Simulation summary

We ran OFR2 on L12 Ni3Sn (Pm-3m) (+3% biaxial strain in the (001) plane) and found that its DOS within ~0.2 eV of EF is 0.643 states/eV per atom, its average band velocity magnitude at EF is 1.601 10⁵ m/s, its strain-induced change in total energy is 16.24 meV atom⁻¹ and its average in-plane stress (σxx + σyy)/2 (tensile > 0) is 6.663 GPa.
When Sc₃PdC (I4/mcm, no. 140) is calculated with SCAN+rVV10, the DOS within ~0.2 eV of EF is 0.945 states/eV per atom.
We ran DFT-PBEsol on Sc₃Sn (P6₃/mmc, no. 194) and found that its DOS within ~0.2 eV of EF is 1.796 states/eV per atom.
We ran DFT-HSE06 on MnPtNi₄ (Cmmm, no. 65) (uniaxial strain ε = -0.75% along [100]) and found that its DOS within ~0.2 eV of EF is 0.288 states/eV per atom, its spin polarization near EF is -25.55 %, its largest local spin magnetic moment μ_spin is 4.164 μB, its strain-induced change in total energy is 0.295 meV atom⁻¹ and its σ_uniaxial (tensile > 0) is -0.920 GPa.
When BaAu (R3̄m, no. 166) (with the lattice vectors of BaIr) is calculated with DFT-HSE06 (remark: doubtful), the DOS within ~0.2 eV of EF is 0.612 states/eV per atom and the average band velocity magnitude at EF is 2.822 10⁵ m/s.
When CaCo₃SnGe (P6̄m2, no. 187) (with the lattice vectors of CaRh₃SnGe) is calculated with DFT (LDA), the DOS within ~0.2 eV of EF is 1.233 states/eV per atom and the largest local spin magnetic moment μ_spin is 0.000 μB.
We ran OFR2 on HfTaGaC (P-3m1) (+1% biaxial strain in the (11-20) plane) and found that its DOS within ~0.2 eV of EF is 0.290 states/eV per atom.
When CrMn2Ni (P4/mmm) (+1.5% uniaxial strain along [100], other dimensions held) is calculated with LAK, the DOS within ~0.2 eV of EF is 0.952 states/eV per atom, the average band velocity magnitude at EF is 2.050 10⁵ m/s, the spin polarization near EF is -24.46 % and the largest local spin magnetic moment μ_spin is 3.737 μB.
When WMo (C2/m) (on the lattice of TaMo) is calculated with DFT-HSE06, the DOS within ~0.2 eV of EF is 0.396 states/eV per atom.
When MnIn (P6/mmm, no. 191) is calculated with r²SCAN+rVV10, the DOS within ~0.2 eV of EF is 0.494 states/eV per atom, the spin polarization near EF is -44.17 % and the largest local spin magnetic moment μ_spin is 3.783 μB.
When CaZnSn (P4/nmm, no. 129) is calculated with DFT (LDA), the DOS within ~0.2 eV of EF is 0.215 states/eV per atom.
When Rb₂NbCl₆ (Fm3̄m, no. 225) is calculated with DFT-PBEsol, the DOS within ~0.2 eV of EF is 1.072 states/eV per atom.